Simulation summary

compound  symmetry  system  method  remark  result
Se₆Sn₂V  R-3  -  optB88-vdW  doubtful: the cells may differ in a second way, such as a distortion that only some of them made, so their differences needn't come from the stated change  density of states within about 0.2 eV of the Fermi level 0.500 states/eV per atom
GePdTi(11-20) surface  P6₃mc  4.2 Å film  LDA  doubtful: it includes the strain energy of another functional's geometry  surface energy 1.81 J/m²
AsCaMg₂Sb  P3m1  neutral Mg antisite on the Ca site, 45-atom cell  DSH  -  computed widest gap near the Fermi level 1.578 eV; computed gap between filled and empty levels 1.578 eV
S₅Se₃TaW₃  P1  neutral missing S atom (site 2 of 5), 24-atom cell, from the pure elements  r2SCAN+D3(BJ)-ATM  -  formation energy 3.29 eV
CuGaSe₃Zn(010) surface  Cm  7.9 Å film  HSE06  -  computed smallest direct gap 2.317 eV
Ca8BiSb5  I-4  In substituting for Sb (site 1 of 2), 1 in 10  AM05  -  substitution energy 1.09 eV
PdSSe  P3m1  2D sheet, 2 layers  r2SCAN-L  doubtful  work function 4.83 eV
Bi₂ClInS₄  C2/m  Pb-on-Bi substitution, 1 in 6  r²SCAN  -  computed widest gap near the Fermi level 1.840 eV; computed gap between filled and empty levels 0.000 eV
ordered Mg₂.₅Zn₀.₅Ga  P6₃/mmc  Cu-on-Zn substitution, 1 in 6  N12  doubtful: it includes the strain energy of another functional's geometry  substitution energy -0.30 eV
K2H2MnOF5  P21/m  N substituting for O, 1 in 4  r²SCAN  not the ground state  computed gap between filled and empty levels 0.511 eV
KScSe₂(10-10) surface  P-3m1  13.6 Å film  PET-OMat-S (machine-learned potential)  -  surface energy 0.34 J/m²
YPdSn  P31m  Ni substituting for Pd (next to 6 Sn and 3 Y), 1 in 9  v2-sregTM  -  density of states within about 0.4 eV of the Fermi level 0.411 states/eV per atom
V3W3Ge2  R32  (10-10) surface, 7.9 Å film  HSE06  -  density of states within about 0.2 eV of the Fermi level 0.414 states/eV per atom
BaFS(100) surface  C2/m  8.8 Å film  r²SCAN  -  electron affinity 0.94 eV
omega-tungsten diboride  -  Bi-on-W substitution, 25% Bi  r²SCAN  -  mean distance from the doped site to its 10 nearest neighbours 3.048 Å; change in volume per atom 17.44 %
TiIn  -  (001) film, about 10 Å thick ({10-10} on the underlying hexagonal axes)  PBEsol+DMFT  -  computed band gap 0.00 eV
Ga₄IrRu₂Sr  R-3m  neutral missing Ga atom (4-fold site), 32-atom cell  HSE06  -  density of states within about 0.4 eV of the Fermi level 0.416 states/eV per atom
Br₆CdRbSb  P312  -  HSE06+BSE  -  binding energy of the lowest direct exciton 0.794 eV; energy of the lowest bright exciton 3.000 eV; refractive index at 589 nm with excitons 2.316
Ti5WGe2Si2  Cmmm  (010) surface, 6.5 Å film  r²SCAN  -  density of states within about 0.2 eV of the Fermi level 0.750 states/eV per atom
ordered NaBr₀.₂₅I₀.₇₅  Pm-3m  Te-on-I substitution, 1 in 12  LAK  -  computed widest gap near the Fermi level 2.889 eV; computed gap between filled and empty levels 0.989 eV
Ca4AuZn  P4/mmm  -  r2SCAN+D3(BJ)-ATM  -  volume 29.3 Å³ per atom
wurtzite-derived Mg₂N₃P  -  Sb-on-Mg substitution, 12.5% Sb  r2SCAN+D3(BJ)-ATM  -  net spin moment of the cell 1 μB; largest spin moment on one atom 0.170 μB
RuTa₃  Pm-3n  neutral N interstitial, 32-atom cell  r²SCAN  -  density of states within about 0.4 eV of the Fermi level 0.557 states/eV per atom
Cd₂IrSr₂  C2/m  -  optB88-vdW  -  density of states within about 0.4 eV of the Fermi level 0.501 states/eV per atom
ordered Cd₀.₅Hg₀.₅S(100) surface  P-4m2  10.4 Å film  HISS  -  electron affinity 4.41 eV
AlCu₅  P-62m  -  r2SCAN+D4  -  volume 11.7 Å³ per atom
ordered MoSe₁.₅Te₀.₅  Pm  -  rVV10  -  volume 23.1 Å³ per atom
MoP2  P21  -  PBEsol+DMFT  -  largest lasting moment of a d shell in the paramagnet 0.000 μB; largest instantaneous moment of a d shell 1.706 μB; mass enhancement of the quasiparticles 1.084
Pb₅S₅SnTe  Cm  neutral missing Pb atom (site 1 of 5), 36-atom cell  HSE12s  -  computed widest gap near the Fermi level 1.534 eV; computed gap between filled and empty levels 1.534 eV
Ge₂PSc₆Te₃(010) surface  C2/m  11.8 Å film  LDA  -  work function 4.19 eV
orthorhombic Ba2SiO4  Pnma  B substituting for Si, 1 in 4  r²SCAN  -  net spin moment of the cell 1 μB; largest spin moment on one atom 0.474 μB
C₃FeLa₃(110) surface  Cmcm  13.4 Å film  PET-OMat-S (machine-learned potential)  -  surface energy 1.33 J/m²